Simulation summary

DFT-r2SCAN run on SrHfP2O8 in P-3, no. 147 (remark: without LO-TO splitting) finished: top zone-centre optical mode = 1205 cm^-1
DFT-PBEsol run on CrBiO4 in C2/c, no. 15 (remark: doubtful: it relaxed to a cell whose proportions differ from the given one's by over 8%) finished: bulk modulus B0 = 132 GPa
DFT-r2SCAN run on Ni4AgAl5 in P4/mmm, no. 123 finished: intrinsic resistivity at 300 K = 7 μΩ cm
evGW0@r²SCAN run on LaGeN2F in Cmcm, -2.4% uniaxial strain along [100] finished: calculated energy band gap = 3.0 eV
vdW-DF-cx run on ScInAl2N4 in P-4m2, no. 115 finished: electron effective mass m* = 0.27 mₑ
DFT-HSE06 run on AgPtCuAl in Pmmm, no. 47 finished: transverse sound velocity vt of the polycrystalline aggregate = 1.932 km s⁻¹, Debye temperature ΘD from the average sound velocity = 265.6 K
DFT-r2SCAN run on BaCaZn2Al2 in P-3m1, no. 164 finished: DOS within ~0.2 eV of EF = 0.407 states/eV per atom
AM05 run on In3SbSe2 in Immm, no. 71, under an applied pressure of 0.5 GPa finished: volume = 25 Å³ per atom